Compound & Symmetry & System & Method & Calculated bandgap [eV] \\
\hline
Fr2CuCl5 & P4/mmm & +1.5% biaxial strain in the (001) plane & HSE06 & 0.00 \\